DFT results

| Crystal | System | Theory | Remark | Result |
|---|---|---|---|---|
| TiSi2O6 with an amorphous structure | one CO2 molecule, at one cell's bottleneck, in a ring of 2 Ti, 4 Si and 6 O atoms, centred 2.3 Å from the nearest atom of the undisturbed glass, closest contact C to O 2.51 Å | transition-state theory on r2SCAN+rVV10 | not checked against measurements; a learned potential made the glass; bonds of the glass change; for the intact gas, which may also react with the glass; uncertain by an order of magnitude or more; a real film may be far more permeable | decadic logarithm of the gas permeability coefficient in mol·m⁻¹·s⁻¹·Pa⁻¹ for that cell at infinite dilution and 200 °C -23.9; decadic logarithm of the gas permeability coefficient in mol·m⁻¹·s⁻¹·Pa⁻¹ for that cell at infinite dilution and 400 °C -21.5; decadic logarithm of the gas permeability coefficient in mol·m⁻¹·s⁻¹·Pa⁻¹ for that cell at infinite dilution and 900 °C -18.9 |
| amorphous GeSe2 | one H2 molecule | transition-state theory on r2SCAN on r2SCAN+rVV10 geometries | not checked against measurements; a learned potential made the glass; uncertain by an order of magnitude or more; a real film may be far more permeable | log10 of the permeation coefficient in mol/(m·s·Pa) (low-pressure limit, 25 °C, median of 5 cells) -20.3; log10 of the permeation coefficient in mol/(m·s·Pa) (low-pressure limit, 200 °C, median of 5 cells) -17.4; log10 of the permeation coefficient in mol/(m·s·Pa) (low-pressure limit, 400 °C, median of 5 cells) -15.8 |
| As2Se3 with an amorphous structure | one NO molecule | transition-state theory on r2SCAN+rVV10 | not checked against measurements; a learned potential made the glass; the search can miss sites where the gas takes an electron or reacts; uncertain by an order of magnitude or more; a real film may be far more permeable; in some cells a lower path may be missing, or what the saddle joins is unconfirmed, or the gas is partly an ion, which semilocal DFT favours, or the gas only turns or shifts at the saddle, or the barrier is only a lower bound for its path | log10 of the permeation coefficient in mol/(m·s·Pa) (low-pressure limit, 25 °C, median of 5 cells) -23.7; log10 of the permeation coefficient in mol/(m·s·Pa) (low-pressure limit, 200 °C, median of 5 cells) -20.7; log10 of the permeation coefficient in mol/(m·s·Pa) (low-pressure limit, 400 °C, median of 5 cells) -19.1 |